Computed values

r²SCAN+rVV10//rev-vdW-DF2 predicts that oxygen-assisted abstraction N2H4* + O* → NH2NH* + OH* on Mo(110) precovered with 6.2 O per nm² (1.12 nm² cell) (remark: not checked against measurements) has a ΔE_rxn (species adsorbed separately) of -0.58 eV. r2SCAN gives Mo-decorated (21-31) twin boundary in hcp Ru (substituting on the most open Ru site, one solute atom per 0.93 nm²) (remark: this method missed its lab check) an impurity segregation energy with respect to the substitutional position in bulk Ru (negative = attractive) of -0.33 eV. binary-encounter-Bethe (BEB) theory on Hartree-Fock orbitals with an ωB97M-V threshold predicts that gaseous CF2ClBr (name: bromochlorodifluoromethane) (remark: not checked against measurements) has a total ionization cross section at an incident electron energy of 100 eV of 9.45 Å², a total ionization cross section at an incident electron energy of 200 eV of 7.85 Å², a total ionization cross section at an incident electron energy of 500 eV of 4.80 Å² and a total ionization cross section at an incident electron energy of 1000 eV of 2.96 Å². optB88-vdW//rev-vdW-DF2 gives the elementary step Ir(cyclo[CCHCHCHCH])(C2H4)2(ads) → Ir(C2H4)2(ads) + cyclo[CCHCHCHCH](ads) on the Ir(111) surface (remark: the same calculation in rev-vdW-DF2 missed its lab check; the saddle has no imaginary mode on a rigid slab; the saddle is mainly another motion than the bond's breaking) an activation energy from the adsorbed reactant of 0.73 eV. detailed balance with unit sticking on rev-vdW-DF2 gives cyclo[CH2CH2CH2CH2CH2](ads) on CoSi(100), Co/Si-terminated (remark: this method missed its lab check on binding energies) a desorption rate constant at 200 °C, log10(k/s⁻¹) of 9.7, a desorption rate constant at 300 °C, log10(k/s⁻¹) of 10.7 and a desorption rate constant at 400 °C, log10(k/s⁻¹) of 11.5. DD-r²SCAN predicts that a barium-for-hafnium substitution in monoclinic hafnium oxide (space group P2_1/c) (net spin 0 μB at charge 0 and 1 μB at charge -1) (remark: one charge is never the lowest (negative U); the host also self-traps holes; from an extrapolated curve; such barriers missed their lab check, and real ones can be far lower) has a classical barrier for hole capture at charge state -1 (configuration-coordinate diagram) of 0.07 eV and an activation barrier for capture of a hole at charge -1, Marcus model of 0.15 eV. LAK on r²SCAN geometries gives an O atom (bonded to 2 In and 2 Ga; 2.83 Å from the defect) at an O vacancy holding one H (charge -1; as H on metal; the missing O was bonded to 2 In and 1 Zn; nearest metals In at 2.0 Å, In at 2.1 Å, Zn at 2.7 Å, Zn at 3.5 Å and In at 3.6 Å) in InGaZnO4 (amorphous, low density, 5.53 g/cm³) (remark: such values missed their lab check; a learned potential made the glass; it may ionize in a larger cell; metals trap two of the electrons, and in HSE06 such forms are almost never as stable as charge +1; the sign means little, as η is near 1) a C_Q(¹⁷O) of 2.34 MHz. PBEsol predicts that randomly placed Zr vacancies in ZrN (space group Fm-3m) (5.8 per 100 lattice sites, or 12% of the Zr sites) has a typical dNN(Zr–Zr) of 3.13 Å, a typical nearest-neighbor distance from Zr to N of 2.19 Å and a typical dNN(N–N) of 3.08 Å. transition-state theory on r²SCAN+rVV10 gives diethyl disulfide adsorbed on methylated a-SiO2 representing SiOCH, with surface densities of 2.8 nm⁻² for Si-CH3 and 1.4 nm⁻² for OH (1.45 nm² cell, gas at 10 Pa) (remark: not checked against measurements; one patch of a glass that a learned potential made; the slab may have a lower form) a log10(θ) at adsorption-desorption equilibrium for the intact molecule, 250 °C, reactions ignored of -6.7. scalar-relativistic ωB97M-V predicts that the niobium–iridium neutral-atom pair in isolation (lowest electronic state found, relative to the separate atoms) (remark: not checked against measurements; lacks spin-orbit coupling, which matters here) has an interaction energy at a separation of 1.1 Å of 137.8 eV, an interaction energy at a separation of 1.2 Å of 82.33 eV, an interaction energy at a separation of 1.3 Å of 47.97 eV, an interaction energy at a separation of 1.4 Å of 26.47 eV, an interaction energy at a separation of 1.5 Å of 13.27 eV and an interaction energy at a separation of 1.6 Å of 5.273 eV. harmonic transition-state theory on RPBE//rev-vdW-DF2 predicts that the reaction HCl* → Cl* + H* on Si-terminated tetragonal MoSi2(112) precovered with 4.8 Cl per nm² (1.24 nm² cell) (remark: the surface itself rearranges; the layer rearranges into a higher form than its reference, and a lower one may exist) has a log10 of the reverse reaction rate per site in s⁻¹ at unit coverages and 300 °C of 1.3 and a log10(sr) at 300 °C, with sr the reactive sticking coefficient without blocking by the layer of -11.2. RPBE//rev-vdW-DF2 gives the reaction CH3C(CH3)CH3* → CH3C(CH2)CH3* + H* on Al-terminated RuAl(100) an activation energy from the adsorbed reactant of 1.37 eV. HISS predicts that the carbon-hydrogen pair (C_i–H_i) in silicon (net spin 1 μB at charge 0 and 0 μB at charge -1) (remark: such barriers missed their lab check, and real ones can be far lower) has a classical electron capture barrier at charge 0 from the configuration coordinate diagram of 0.05 eV, a Marcus activation energy for electron capture by the defect in charge state 0 of 0.05 eV and an activation barrier for capture of a hole at charge -1, Marcus model of 1.53 eV. transition-state theory on RPBE//r²SCAN+rVV10 gives the etch step HF(g) → F (on 1 Ag) + H (on 3 Ag) (HF breaking its H-F bond) on Ag (111) surface, no adsorbates (1.15 nm² cell) (remark: not checked against measurements) a log10(rate/s⁻¹) per free site, from the gas at 1 Torr and 25 °C of -19.1, a log10(rate/s⁻¹) per free site, from the gas at 1 Torr and 250 °C of -9.4 and a log10(rate/s⁻¹) per free site, from the gas at 1 Torr and 600 °C of -4.0. r2SCAN gives a Ti vacancy in a stack of monoclinic HfO2(001) between Ti3AlC(001) electrodes (in the electrode's outer plane at interface 1, at a site bonded to 4 Al + 1 C + 1 O, 7.5×10¹³ per cm²) (remark: one site in one model; includes another atom's leaving its site) a closest O···Al contact across the vacant site of 1.90 Å. optB88-vdW//r²SCAN+rVV10 gives bis(ethylcyclopentadienyl)ruthenium adsorbed on a full inhibitor layer of (dimethylamino)trimethylsilane (bound by SiMe3(NMe2) → SiC5H14N* + ½ H2; 2.0 per nm²) on bare W(110) (1.48 nm² cell) (remark: not checked against measurements) an adsorption energy for molecular (undissociated) adsorption, negative if favorable of -0.87 eV. ωB97X-D3(BJ) predicts that the transition state of the gas-phase insertion Si(CH3)3(N(CH3)2) + SiH2 → CH3N(CH3)Si(CH3)2SiH2CH3 (singlet path) has an absolute frequency of the imaginary mode of 306 1/cm and a total Hirshfeld charge of the reactant 1 fragment of 0.11 e. HSE06-D3(BJ)//r²SCAN+rVV10 gives the reaction BuSH → SBu* + H* (by S-H scission, opening one of the surface's Si-N bonds; BuSH = butanethiol) on a-Si3N4 (F: 4.3 nm⁻², NH: 4.3 nm⁻²) (1.16 nm² cell) (remark: r2SCAN+rVV10 missed its lab check on barriers; its edge-sharing tetrahedra may be unusually reactive; one patch of a glass that a learned potential made; the slab has a lower form) an Ea from the adsorbed state of 1.02 eV and an ETS − E(separated reactants) of 0.22 eV. B3LYP-D4/C-PCM predicts that the second transition state in the aqueous cleavage of the B-O bond of B(OH)F-OSi(OH)3 (a cluster model of borosilicate glass) by OH⁻ (3 further explicit waters, etchant at 1 mol/L, associative path; at this point: B-O breaks) has a B–O distance to the leaving group of 2.285 Å and an imaginary-mode frequency νi (magnitude) of 131 1/cm. TASK predicts that a Ga vacancy with added H near the interface of amorphous Al2O3 on amorphous InGa3Zn2O8 (2.2 Å into the amorphous InGa3Zn2O8 from interface 1) (remark: one site in one model; a metastable level in HSE06; the glass itself may hold the carrier; the defect moves or rebonds away from this site; includes a wider rearrangement of the stack; the same calculation in HSE06 missed its lab check) has an Et − Ev (0/-1), a-InGa3Zn2O8 of 0.57 eV. LAK on r²SCAN geometries predicts that In2O3 (Ia-3) with W on 6.25% of the In sites (1.9×10²¹ cm⁻³) (periodic array of neutral dopants, site beside 6 O, at the undoped r2SCAN lattice, site symmetry 2, no spin-orbit coupling) (remark: not checked against measurements; another form is close in energy, and other methods may prefer it) has a mean energy of the second-lowest majority-spin W d level in the conduction band (above the valence band edge) of 4.46 eV, a bottom of the second-lowest majority-spin W d level in the conduction band (above the valence band edge) of 4.30 eV, a top of the second-lowest majority-spin W d level in the conduction band (above the valence band edge) of 4.70 eV, a filling of the second-lowest majority-spin W d level in the conduction band of 0.0 % and a share on W of the second-lowest majority-spin W d level in the conduction band of 59 %. rev-vdW-DF2 gives the reaction Ti(N(CH3)2)2NCl* → Ti(N(CH3)2)2Cl* + N* on N/Ti-terminated TiN(100) (remark: this method puts whole depositions too far uphill) a ΔE_rxn (species adsorbed separately) of 2.71 eV. harmonic transition-state theory on RPBE//rev-vdW-DF2 predicts that the reaction RhCl(CO)2* + AlH2* → Rh(CO)2* + AlH2Cl* on Al/Rh-terminated RhAl(110) (remark: the saddle is only one stage's, and another may be higher; DFT didn't follow the whole path; the saddle is mainly another motion than the bond's breaking) has a log10 k_fwd (s⁻¹ per site, unit coverages) at 200 °C of 11.6, a log10 k_fwd (s⁻¹ per site, unit coverages) at 300 °C of 11.9, a log10 k_fwd (s⁻¹ per site, unit coverages) at 400 °C of 12.1 and a log10 of the reverse reaction rate per site in s⁻¹ at unit coverages and 300 °C of -2.8. PBEsol + Boltzmann transport with a constant mean free path gives sodium platinum germanide (Na3Pt4Ge4) (space group I-43m) (r2SCAN structure) (remark: the same calculation in r2SCAN missed its lab check) an ordinary RH at 295 K (low-field limit, negative if electron-like) of 1.92 ×10⁻¹⁰ m³/C.